vdW-DF-cx run on WHfS2Se2 (space group P3m1) finished: electronic DOS in a window of about ±0.4 eV centered on the Fermi energy = 0.180 states/eV per atom
WC run on Sr2ZrTiO6 (space group Fm-3m) finished: volume = 12.9 Å³ per atom
DFT-PBEsol run on Fe5Co3 (space group C2/m), -2.4% biaxial strain in the (001) plane finished: volume = 10.6 Å³ per atom
DFT-PBE run on TaWMo (space group Fmm2) finished: unit cell dimension a = 3.211 Å, cell parameter along the b axis = 4.588 Å, lattice constant c = 13.55 Å, mass density = 15.33 g/cm^3, avg. NN distance r_NN = 2.742 Å, shortest W nearest-neighbour distance = 2.717 Å